Simulation summary

We ran r²SCAN+rVV10 on a substrate-free ultrathin HfO₂ film (polar orthorhombic Pmn21 parent phase, (100) orientation, 8 cation layers) (hkl in the 3.4 × 5.1 × 3.8 Å cell setting, 2 H₂O/39 Å² adsorbed on each face) (remark: not checked against measurements) and found that its tensile surface stress along the 5.13 Å in-plane lattice vector (compression negative) is -1.19 N/m, its surface stress τ transverse to the 5.13 Å unit-cell edge (τ > 0 tensile) is 2.00 N/m and its absolute off-diagonal component of the surface stress tensor, with one axis along the 5.13 Å cell edge is 0.02 N/m.